DFT results

Task: estimate the r²SCAN with HSE06 band edges result for As on P's site in InAlP2 (P-4m2) (in the growth that favours it most, with chemical potentials relative to the elements of -0.02 eV for As and 0 eV for P) (remark: not checked against measurements).
Answer: energy of formation for net charge 0 with the electron chemical potential at the VBM 0.17 eV and midgap formation energy 0.17 eV

Task: estimate the r²SCAN with HSE06 band edges result for P on Ta's site in ferroelectric LiTaO3 (R3c) (in the growth that favours it most, with chemical potentials relative to the elements of -0.16 eV for P and -1.93 eV for Ta) (remark: not checked against measurements).
Answer: energy of formation for net charge +4 with the electron chemical potential at the VBM -3.43 eV, energy of formation for net charge +3 with the electron chemical potential at the VBM -1.67 eV, energy of formation for net charge +2 with the electron chemical potential at the VBM -0.27 eV, energy of formation for net charge +1 with the electron chemical potential at the VBM 1.63 eV, energy of formation for net charge 0 with the electron chemical potential at the VBM 3.20 eV and energy of formation for net charge -1 with the electron chemical potential at the VBM 7.60 eV

Task: estimate the r²SCAN with HSE06 band edges result for Se on O's site in Aurivillius-phase SrBi2Ta2O9 (Cmc21) (on the 8b site with 1 Ta neighbours at a mean 1.89 Å, in the growth that favours it most, with chemical potentials relative to the elements of 0 eV for Se and -1.52 eV for O) (remark: an unsure finite-size correction; not checked against measurements).
Answer: energy of formation for net charge +6 with the electron chemical potential at the VBM -10.34 eV

Task: estimate the r²SCAN+rVV10 with HSE06 band edges result for Li substituting for Mo in 2H-MoTe2 (P63/mmc) (best-case growth conditions for incorporation, μ_Li = -1.77 eV and μ_Mo = -0.92 eV with the elemental standard states as zero) (remark: the defect may not keep this charge in a larger cell; an unsure finite-size correction; not checked against measurements).
Answer: energy of formation for net charge -4 with the electron chemical potential at the VBM 7.25 eV

Task: estimate the r²SCAN with HSE06 band edges + a polaron self-interaction correction result for Ca substituting for Si in Si2CN4 (Aea2) (Δμ_Ca = -4.06 eV, Δμ_Si = -2.98 eV, relative to the elemental phases) (remark: the host itself is unstable; the chemical potentials are unsure; not converged with the cell's size; not checked against measurements).
Answer: energy of formation for net charge -1 with the electron chemical potential at the VBM 6.49 eV

Task: estimate the hybrid DFT (HSE06) result for interstitial Fe in ZrO2 (Pca21) (with the pure elements as reservoirs) (remark: a lower state may be missing; a hybrid suits this metal reservoir poorly; not checked against measurements).
Answer: energy of formation for net charge 0 with the electron chemical potential at the VBM 4.10 eV, energy of formation for net charge -1 with the electron chemical potential at the VBM 8.70 eV and energy of formation for net charge -2 with the electron chemical potential at the VBM 13.81 eV

Q: What does r²SCAN with HSE06 band edges give for interstitial Pd in Zn4SeS3 (P-43m) (an ordered alloy, in the growth that favours it most, with chemical potentials relative to the elements of -0.17 eV for Pd) (remark: a lower state may be missing; the defect may not keep this charge in a larger cell; an unsure finite-size correction; not checked against measurements)?
A: The energy of formation for net charge +3 with the electron chemical potential at the VBM is 1.27 eV.

Task: estimate the r²SCAN with HSE06 band edges result for Nb substituting for Mg in normal spinel MgAl2O4 (best-case growth conditions for incorporation, μ_Nb = -0.27 eV and μ_Mg = -2.07 eV with the elemental standard states as zero) (remark: not checked against measurements).
Answer: energy of formation for net charge +2 with the electron chemical potential at the VBM -5.60 eV, energy of formation for net charge +1 with the electron chemical potential at the VBM -1.71 eV, energy of formation for net charge 0 with the electron chemical potential at the VBM 4.46 eV, energy of formation for net charge -1 with the electron chemical potential at the VBM 11.63 eV, energy of formation for net charge -2 with the electron chemical potential at the VBM 18.79 eV and midgap formation energy 1.58 eV

Q: What does hybrid DFT (HSE06) give for Ag substituting for Si in sinoite (Si2ON2) (μ_i = μ_i(pure element) for every species) (remark: an unsure finite-size correction; not checked against measurements)?
A: The energy of formation for net charge -5 with the electron chemical potential at the VBM is 33.43 eV.

Q: What does r²SCAN+rVV10 with HSE06 band edges give for interstitial H in orthorhombic Sb2Se3 (Pnma) (in the growth that favours it most, with chemical potentials relative to the elements of -0.71 eV for H) (remark: a lower state may be missing; not checked against measurements)?
A: The energy of formation for net charge +1 with the electron chemical potential at the VBM is 0.34 eV, the energy of formation for net charge -1 with the electron chemical potential at the VBM is 2.25 eV and the midgap formation energy is 1.05 eV.

Q: What does hybrid DFT (HSE06) give for an interstitial F atom in cubic Dy2O3 (μ_i = μ_i(pure element) for every species) (remark: a lower state may be missing; the guest's 4f shell is frozen; not checked against measurements)?
A: The energy of formation for net charge +1 with the electron chemical potential at the VBM is -1.68 eV.

Task: estimate the r²SCAN with HSE06 band edges result for Si substituting for O in tetragonal PbTiO3 (P4mm) (Wyckoff 1b site with 1 Ti neighbours, mean distance 1.76 Å, under the most favourable growth conditions, Δμ_Si = -3.77 eV and Δμ_O = -2.69 eV relative to the elemental phases) (remark: a lower state may be missing; not checked against measurements).
Answer: energy of formation for net charge +4 with the electron chemical potential at the VBM -0.28 eV, energy of formation for net charge 0 with the electron chemical potential at the VBM 9.05 eV and energy of formation for net charge -2 with the electron chemical potential at the VBM 13.33 eV

Task: estimate the r²SCAN with HSE06 band edges result for interstitial Cr in HfZrO4 (P-1) (an ordered alloy, in the growth that favours it most, with chemical potentials relative to the elements of 0 eV for Cr) (remark: a lower state may be missing; not checked against measurements).
Answer: energy of formation for net charge +2 with the electron chemical potential at the VBM -4.39 eV, energy of formation for net charge +1 with the electron chemical potential at the VBM -0.91 eV, energy of formation for net charge 0 with the electron chemical potential at the VBM 3.90 eV, energy of formation for net charge -1 with the electron chemical potential at the VBM 8.80 eV, energy of formation for net charge -2 with the electron chemical potential at the VBM 14.15 eV and energy of formation for net charge -3 with the electron chemical potential at the VBM 19.42 eV

Task: estimate the r²SCAN with HSE06 band edges result for Ag substituting for Mg in ordered Mg0.125Zn0.875Se (F-43m) (chemically ordered alloy, growth conditions giving the lowest formation energy, Δμ(Ag) = -0.18 eV, Δμ(Mg) = -2.9 eV with respect to elemental Ag and Mg) (remark: not checked against measurements).
Answer: energy of formation for net charge -1 with the electron chemical potential at the VBM 1.61 eV and midgap formation energy 0.36 eV

Q: What does r²SCAN with HSE06 band edges give for Ni on Al's site in InAl3As4 (P-43m) (an ordered alloy, in the growth that favours it most, with chemical potentials relative to the elements of -0.36 eV for Ni and -1.02 eV for Al) (remark: the defect may not keep this charge in a larger cell; not checked against measurements)?
A: The energy of formation for net charge +2 with the electron chemical potential at the VBM is 1.96 eV.

Task: estimate the r²SCAN+rVV10 with HSE06 band edges result for Er on Al's site in In3AlAs4 (P-43m) (an ordered alloy, in the growth that favours it most, with chemical potentials relative to the elements of -2.84 eV for Er and -0.49 eV for Al) (remark: the guest's 4f shell is frozen; not checked against measurements).
Answer: energy of formation for net charge 0 with the electron chemical potential at the VBM 1.58 eV and midgap formation energy 1.58 eV

Q: What does r²SCAN with HSE06 band edges give for Pd substituting for Cd in zincblende CdS (F-43m) (best-case growth conditions for incorporation, μ_Pd = -0.14 eV and μ_Cd = -0.82 eV with the elemental standard states as zero) (remark: not checked against measurements)?
A: The energy of formation for net charge +2 with the electron chemical potential at the VBM is 1.34 eV, the energy of formation for net charge +1 with the electron chemical potential at the VBM is 1.11 eV, the energy of formation for net charge 0 with the electron chemical potential at the VBM is 1.82 eV, the energy of formation for net charge -1 with the electron chemical potential at the VBM is 3.52 eV, the energy of formation for net charge -2 with the electron chemical potential at the VBM is 6.22 eV and the midgap formation energy is 1.82 eV.

Q: What does r²SCAN+rVV10 with HSE06 band edges give for Si on S's site in 1T-HfS2 (P-3m1) (in the growth that favours it most, with chemical potentials relative to the elements of -0.34 eV for Si and -1.85 eV for S) (remark: a lower state may be missing; not checked against measurements)?
A: The energy of formation for net charge +2 with the electron chemical potential at the VBM is 0.86 eV.

Q: What does r²SCAN with HSE06 band edges give for an interstitial Co atom in polar orthorhombic HfO2 (Pca21) (optimal growth conditions for doping, Co at 0 eV on a chemical-potential scale where the pure element is 0) (remark: a lower state may be missing; not checked against measurements)?
A: The energy of formation for net charge -2 with the electron chemical potential at the VBM is 14.33 eV.

Q: What does r²SCAN with HSE06 band edges + a polaron self-interaction correction give for Er substituting for Pb in ordered PbZr0.5Ti0.5O3 (R3m) (Wyckoff site 3a, coordination number 9 with O ligands, mean distance 2.77 Å, optimal growth conditions for this dopant, elemental-referenced chemical potentials -6 eV (Er) and 0 eV (Pb)) (remark: the guest's 4f shell is frozen; not checked against measurements)?
A: The energy of formation for net charge 0 with the electron chemical potential at the VBM is 2.07 eV.

Q: What does r²SCAN with HSE06 band edges give for Gd substituting for La in rhombohedral LaAlO3 (best-case growth conditions for incorporation, μ_Gd = -1.08 eV and μ_La = -1.12 eV with the elemental standard states as zero) (remark: a lower state may be missing; the guest's 4f shell is frozen; not checked against measurements)?
A: The energy of formation for net charge 0 with the electron chemical potential at the VBM is 0.22 eV and the midgap formation energy is 0.22 eV.

Task: estimate the r²SCAN with HSE06 band edges result for an interstitial Ag atom in fluorite CaF2 (optimal growth conditions for doping, Ag at 0 eV on a chemical-potential scale where the pure element is 0) (remark: a lower state may be missing; an unsure finite-size correction; not checked against measurements).
Answer: energy of formation for net charge +2 with the electron chemical potential at the VBM -3.21 eV

Q: What does r²SCAN+rVV10 with HSE06 band edges + a hydrogenic model with r²SCAN's band mass give for Pb substituting for Bi in rhombohedral Bi2Se3 (best-case growth conditions for incorporation, μ_Pb = -1.33 eV and μ_Bi = -1.09 eV with the elemental standard states as zero) (remark: not checked against measurements)?
A: The energy of formation for net charge 0 with the electron chemical potential at the VBM is 0.61 eV.

Q: What does hybrid DFT (HSE06) give for C substituting for Mg in ordered Mg0.75Cd0.25Te (P-43m) (ordered alloy, elemental reference states for all atomic chemical potentials) (remark: not checked against measurements)?
A: The energy of formation for net charge -2 with the electron chemical potential at the VBM is 11.80 eV and the energy of formation for net charge -3 with the electron chemical potential at the VBM is 14.54 eV.